With DFT-PBEsol, we obtain for WC in #187 (WC structure, uniaxial tensile stress along [2-1-10] superimposed on a constant 8 GPa hydrostatic pressure, stress and strain measured from the pressurized state) a tensile stress (true) at 1% extension of 6.36 GPa, a tensile stress (true) at 2.5% extension of 15.3 GPa, a tensile stress (true) at 5% extension of 28.1 GPa, a tensile stress (true) at 7.5% extension of 39.2 GPa, a tensile stress (true) at 10% extension of 48.5 GPa and a tensile stress (true) at 12.5% extension of 55.7 GPa. With DFT (r2SCAN), we obtain for Ru in #225 (uniaxial tension along [100] superimposed on a constant hydrostatic pressure of 4 GPa, other stress components relaxed, stress and strain relative to the hydrostatic state) (remark: past the first instability in r2SCAN) a tensile stress (true) at 7.5% extension of 25.4 GPa, a tensile stress (true) at 10% extension of 32.6 GPa, a tensile stress (true) at 12.5% extension of 39.2 GPa, a tensile stress (true) at 15% extension of 44.5 GPa, a tensile stress (true) at 17.5% extension of 48.4 GPa and a tensile stress (true) at 20% extension of 50.8 GPa. With DFT-PBEsol, we obtain for ZrO2 in #137 (tetragonal polymorph, stretched along [110] under uniaxial stress) (remark: past the first instability in r2SCAN) a tensile stress (true) at 35% extension of 86.5 GPa, a tensile stress (true) at 37.5% extension of 89.1 GPa, a tensile stress (true) at 40% extension of 91.1 GPa, a tensile stress (true) at 42.5% extension of 92.4 GPa, a tensile stress (true) at 45% extension of 93.1 GPa and a tensile stress (true) at 47.5% extension of 93.2 GPa. Calculations on an ordered alloy with Mg substituting for 1 of 16 Ge atoms in Ge in #227 (electrically neutral F-43m cell of Ge15Mg, tensile test along [111], fully relaxed apart from the imposed strain) with RPBE yield a tensile stress (true) at 1% extension of 0.74 GPa, a tensile stress (true) at 2.5% extension of 1.76 GPa, a tensile stress (true) at 5% extension of 3.38 GPa, a tensile stress (true) at 7.5% extension of 5.05 GPa, a tensile stress (true) at 10% extension of 6.52 GPa and a tensile stress (true) at 12.5% extension of 7.75 GPa. Calculations on ScN in #225 (under uniaxial tension along [110], all other stress components relaxed) with RPBE (remark: past the first instability in r2SCAN) yield a tensile stress (true) at 22.5% extension of 38.8 GPa, a tensile stress (true) at 25% extension of 39.4 GPa, a tensile stress (true) at 27.5% extension of 39.7 GPa, a tensile stress (true) at 30% extension of 39.6 GPa, a tensile stress (true) at 32.5% extension of 39.3 GPa and a tensile stress (true) at 35% extension of 38.6 GPa. With RPBE, we obtain for ZnO in #186 (WZ phase, relaxed [2-1-10] tensile test, constant P = −2 GPa, σ and ε referenced to the hydrostatic state) a tensile stress (true) at 15% extension of 14.4 GPa, a tensile stress (true) at 17.5% extension of 15.8 GPa, a tensile stress (true) at 20% extension of 16.8 GPa, a tensile stress (true) at 22.5% extension of 17.3 GPa, a tensile stress (true) at 23.8% extension of 17.4 GPa and a tensile stress (true) at 25% extension of 17.3 GPa. With DFT-PBEsol, we obtain for SiC in #216 (under uniaxial tension along [211], all other stress components relaxed) a tensile stress (true) at 15% extension of 49.1 GPa, a tensile stress (true) at 17.5% extension of 50.7 GPa and a tensile stress (true) at 20% extension of 49.4 GPa. With DFT-PBEsol, we obtain for an ordered alloy with Pt substituting for 1 of 16 Cu atoms in Cu in #225 (Cu15Pt (neutral, Im-3m), loaded in tension along [110] with the transverse and shear stresses relaxed) a tensile stress (true) at 1% extension of 1.50 GPa, a tensile stress (true) at 2.5% extension of 3.33 GPa, a tensile stress (true) at 5% extension of 5.13 GPa, a tensile stress (true) at 6.2% extension of 5.53 GPa, a tensile stress (true) at 7.5% extension of 5.75 GPa and a tensile stress (true) at 8.8% extension of 5.61 GPa. Calculations on NbN in #225 (under uniaxial tension along [211], all other stress components relaxed) with DFT-PBEsol (remark: in r2SCAN the structure is unstable, or nearly so, even before it's strained) yield a tensile stress (true) at 27.5% extension of 39.5 GPa. With optB88-vdW, we obtain for SnO in P4/nmm (litharge structure, in tension along [001], other stresses relaxed) a tensile stress (true) at 1% extension of 0.25 GPa, a tensile stress (true) at 2.5% extension of 0.55 GPa, a tensile stress (true) at 5% extension of 1.00 GPa, a tensile stress (true) at 7.5% extension of 1.29 GPa, a tensile stress (true) at 10% extension of 1.46 GPa and a tensile stress (true) at 12.5% extension of 1.58 GPa. Calculations on Co in #194 (one-dimensional strain normal to (11-20), laterally clamped) with DFT-PBEsol yield a tensile stress (true) at 1.2% extension of 4.64 GPa, a tensile stress (true) at 3% extension of 10.7 GPa, a tensile stress (true) at 6% extension of 18.2 GPa and a tensile stress (true) at 9% extension of 23.3 GPa. Calculations on IrSi in #62 (isostructural with MnP, axes chosen so that b < a < c, pulled parallel to [010], only the axial stress nonzero) with DFT (r2SCAN) (remark: past the first instability in r2SCAN) yield a tensile stress (true) at 17.5% extension of 15.4 GPa, a tensile stress (true) at 20% extension of 19.1 GPa, a tensile stress (true) at 22.5% extension of 22.3 GPa, a tensile stress (true) at 25% extension of 24.1 GPa, a tensile stress (true) at 26.1% extension of 24.2 GPa and a tensile stress (true) at 27.5% extension of 23.9 GPa.